DFT results

Crystal; System; Theory; Remark; +2/+1 trap level above the valence band edge of 4H-SiC [eV]; +2/+1 charge-transition level with respect to the 4H-SiC CBM, positive below it [eV]; Thermodynamic transition level ε(+2/+1) relative to the valence band maximum of amorphous SiO2 [eV]; EC − Et (+2/+1, a-SiO2) [eV]; +1/-1 trap level above the valence band edge of 4H-SiC [eV]; +1/-1 charge-transition level with respect to the 4H-SiC CBM, positive below it [eV]
near-interface Si vacancy at nitrided SiO2 on the polar faces of 4H-SiC; 3.8 Å into the 4H-SiC from interface 2, the C face, (000-1), of 4H-SiC against nitrided SiO2, at a site bonded to 4 C; HSE06 hybrid DFT; "one site in one model; the defect moves or rebonds away from this site; its rebonding leaves an atom further out short of a bond; this method missed its lab check"; 1.22; 1.92; 3.53; 3.94; 2.09; 1.05